Compound  Symmetry  Method  Remark  Result
SrAgGe<sub>3</sub>  I4mm  HSE06  doubtful: differences from other cells or methods may come from unequal k-meshes, smearings or other settings; without LO-TO splitting  highest optical phonon frequency at Γ 218 cm^-1
ScZn<sub>3</sub>  P6<sub>3</sub>/mmc  vdW-DF-cx  doubtful: it includes the strain energy of another functional's geometry  formation energy -0.3 eV per atom